DFT results

crystal & space group & system & method & result \\
\hline
monoclinic BiLaNa$_{2}$S$_{4}$ & #10 & +0.5% uniaxial strain along [100] & GGA-PBEsol & elastic strain energy 0.086 meV per atom; uniaxial stress (tension positive) 0.228 GPa \\
SrLi2SiTe4 & I-42m & (001)-plane biaxial strain: +2.4%, cell clamped out of plane & PBEsol+D3(BJ) & elastic strain energy 8.209 meV per atom; average in-plane stress (σ$_{xx}$ + σ$_{yy}$)/2 (tensile > 0) 1.887 GPa \\
carobbiite (KF) & - & +1.6% biaxial strain in the (111) plane & GGA-PBEsol & elastic strain energy 1.140 meV per atom; average in-plane stress (σ$_{xx}$ + σ$_{yy}$)/2 (tensile > 0) 0.808 GPa \\
zinc-blende ZnSe & F-43m & +1.12% shear strain between [110] and [001] & GGA-PBEsol & elastic strain energy 0.356 meV per atom; shear stress 0.444 GPa \\
orthorhombic Ge$_{2}$Si & #44 & -1.5% uniaxial strain along [001] & optB88-vdW & elastic strain energy 1.526 meV per atom; uniaxial stress (tension positive) -1.402 GPa \\
ZnTe & F-43m & -1.5% biaxial strain in the (001) plane & r2SCAN+D3(BJ)+SOC & elastic strain energy 2.818 meV per atom; average in-plane stress (σ$_{xx}$ + σ$_{yy}$)/2 (tensile > 0) -1.091 GPa \\
orthorhombic ordered Cd$_{0.75}$Zn$_{0.25}$Te & #38 & +3% uniaxial strain along [100] & GGA-PBEsol & elastic strain energy 3.811 meV per atom; uniaxial stress (tension positive) 1.244 GPa \\
trigonal Sn$_{2}$ZrS$_{5}$Se & #156 & +1.6% biaxial strain in the (0001) plane, other dimensions held & LDA & elastic strain energy 5.844 meV per atom; average in-plane stress (σ$_{xx}$ + σ$_{yy}$)/2 (tensile > 0) 2.589 GPa \\
cubic WSe$_{3}$ & #204 & -3% biaxial strain in the (001) plane & r²SCAN & elastic strain energy 26.94 meV per atom; average in-plane stress (σ$_{xx}$ + σ$_{yy}$)/2 (tensile > 0) -7.087 GPa \\
monoclinic Sb$_{2}$O$_{3}$ & #14 & -2.4% biaxial strain in the (010) plane & LDA & elastic strain energy 6.885 meV per atom; average in-plane stress (σ$_{xx}$ + σ$_{yy}$)/2 (tensile > 0) -2.920 GPa \\
LiNbO3-type SnZnO$_{3}$ & - & +1.5% uniaxial strain along [0001] & GGA-PBEsol & elastic strain energy 1.460 meV per atom; uniaxial stress (tension positive) 2.784 GPa \\
2H-Ag & - & +2% biaxial strain in the (11-20) plane, other dimensions held & GFN1-xTB (tight binding) & elastic strain energy 10.92 meV per atom; average in-plane stress (σ$_{xx}$ + σ$_{yy}$)/2 (tensile > 0) 4.311 GPa \\
orthorhombic Pb$_{3}$O$_{4}$ & #55 & +3% uniaxial strain along [010] & LDA & elastic strain energy 4.269 meV per atom; uniaxial stress (tension positive) 2.780 GPa \\
trigonal Ca$_{3}$S$_{2}$Se & #164 & -3.6% biaxial strain in the (10-10) plane, other dimensions held & r²SCAN & elastic strain energy 31.00 meV per atom; average in-plane stress (σ$_{xx}$ + σ$_{yy}$)/2 (tensile > 0) -6.063 GPa \\
tetragonal InGeGaTe$_{3}$ & #107 & +1% biaxial strain in the (100) plane & PET-OMat-S (machine-learned potential) & elastic strain energy 0.912 meV per atom; average in-plane stress (σ$_{xx}$ + σ$_{yy}$)/2 (tensile > 0) 0.516 GPa \\
orthorhombic PbGe$_{3}$Si & #44 & +3% uniaxial strain along [010] & PET-MAD-S 1.6 (machine-learned potential) & elastic strain energy 5.626 meV per atom; uniaxial stress (tension positive) 2.347 GPa \\
tetragonal ordered Ge$_{0.125}$Si$_{0.875}$ & #121 & +3% biaxial strain in the (001) plane & PET-MAD-S 1.6 (machine-learned potential) & elastic strain energy 15.93 meV per atom; average in-plane stress (σ$_{xx}$ + σ$_{yy}$)/2 (tensile > 0) 4.048 GPa \\
tetragonal SnHgAg$_{2}$S$_{4}$ & #121 & -1% uniaxial strain along [001] & GGA-PBEsol & elastic strain energy 0.193 meV per atom; uniaxial stress (tension positive) -0.256 GPa \\
Ba2Ag2SeTeF2 & P4mm & +1.5% biaxial strain in the (100) plane & optB88-vdW & elastic strain energy 2.818 meV per atom; average in-plane stress (σ$_{xx}$ + σ$_{yy}$)/2 (tensile > 0) 1.212 GPa \\
In5As2Sb3 & Imm2 & -4.5% biaxial strain in the (001) plane, other dimensions held & GGA-PBEsol & elastic strain energy 47.27 meV per atom; average in-plane stress (σ$_{xx}$ + σ$_{yy}$)/2 (tensile > 0) -5.840 GPa \\
CdZn5S4Se2 & P3m1 & +2.25% shear strain between [0001] and [11-20] & Stillinger-Weber (force field) & elastic strain energy 1.047 meV per atom; shear stress 0.696 GPa \\
cubic AgFr$_{2}$AsCl$_{6}$ & #225 & -1.2% biaxial strain in the (001) plane & GGA-PBEsol & elastic strain energy 1.364 meV per atom; average in-plane stress (σ$_{xx}$ + σ$_{yy}$)/2 (tensile > 0) -0.689 GPa \\
tetragonal BeO & #136 & +1% uniaxial strain along [110] & GGA-PBEsol & elastic strain energy 0.744 meV per atom; uniaxial stress (tension positive) 3.342 GPa \\
chalcopyrite BeSiN$_{2}$ & #122 & +1% biaxial strain in the (110) plane & mBEEF & elastic strain energy 2.694 meV per atom; average in-plane stress (σ$_{xx}$ + σ$_{yy}$)/2 (tensile > 0) 5.816 GPa \\